Simulation summary

(311)-oriented C15 V2Ta surface (space group Fd-3m, No. 227), outermost layer half a layer of V, subsurface Ta | r2SCAN | surface energy 2.85 J/m2
(100)-oriented UNa2O4 surface (space group Pbam, No. 55), outermost layer O, subsurface O and Na | r2SCAN | surface energy 0.60 J/m2
(010)-oriented IrSr3LiO6 surface (space group C2/c, No. 15), outermost layer 2 Sr, subsurface 2 O | r2SCAN | surface energy 1.02 J/m2
(110)-oriented half-Heusler SnPtTi surface, outermost layer SnPtTi, subsurface SnPtTi | r2SCAN | surface energy 1.85 J/m2
(011)-oriented IrRu7O16 surface (space group Immm, No. 71), outermost layer half a layer of RuO2, subsurface O, Ru, O, RuO2, O, Ru, O and IrO2 | r2SCAN | surface energy 1.96 J/m2
(201)-oriented Cu2MgLa2 surface (space group P4/mbm, No. 127), outermost layer Cu, subsurface La | r2SCAN | surface energy 0.88 J/m2
Sc2S (space group P4/nmm), (001) surface, ending in S over Sc | r2SCAN | surface energy 0.57 J/m2
(101)-oriented Lu2Si2O7 surface (space group P43212, No. 96), outermost layer O, subsurface O | r2SCAN | surface energy 1.45 J/m2
(010)-oriented GaBa4O surface (space group P21/m, No. 11), outermost layer Ba, subsurface Ba2GaO | r2SCAN | surface energy 0.33 J/m2
(110)-oriented ZrCl4 surface (space group P2/c, No. 13), outermost layer Cl, subsurface Cl | r2SCAN+rVV10 | surface energy 0.12 J/m2
LaZn2Al (space group Cmcm), (110) surface, ending in 2 Zn over Al | r2SCAN | surface energy 1.32 J/m2
Sr2MnTeO6 (space group I4/m), (121) surface, ending in half a plane of Te over SrO | r2SCAN+U | surface energy 1.11 J/m2